DFT results

1. near-interfacial Ag_i defect in an a-HfO₂/a-In₃GaZn₂O₈ stack, 0.5 Å into the amorphous In3GaZn2O8 from interface 2, bonded to 4 O at charge +3, bonded to 3 O + 1 Zn at charge +1: hybrid DFT (HSE06) (remark: one site in one model; the glass itself may hold the carrier; includes a wider rearrangement of the stack; this method missed its lab check; includes rebonding) vertical charge transition level above the VBM of amorphous In₃GaZn₂O₈ (charge +2 → +1) 2.47 eV, E(q = +1, geometry of q = +2) − E(q = +1, relaxed geometry) 1.57 eV, total mass-weighted displacement, +2/+1 10.5 amu^½ Å
2. near-interfacial H_i defect in an a-Al₂O₃/a-In₃GaZn₂O₈ stack, 0.2 Å into the amorphous Al2O3 from interface 2, bonded to 1 O at charge +1, bonded to 1 Ga at charge -1: hybrid DFT (HSE06) (remark: one site in one model; one charge is only metastable; the H stays a proton, with its electrons on the stack's own atoms; its depth differs with its charge; this method missed its lab check; includes rebonding) vertical charge transition level above the VBM of amorphous In₃GaZn₂O₈ (charge 0 → +1) 1.26 eV, E(q = +1, geometry of q = 0) − E(q = +1, relaxed geometry) 3.44 eV, total mass-weighted displacement, +1/0 16.5 amu^½ Å